Simulation summary

rhombohedral C1 I1 N1 [R3m, rhombohedral], at 2 GPa
functional: r²SCAN+D3(BJ)
lowest zone-center optical phonon frequency (negative if imaginary): 162.3 cm^-1

hexagonal As1 Li1 Sr1 [P-6m2, hexagonal]
functional: PBEsol
heat of formation: -0.96 eV atom⁻¹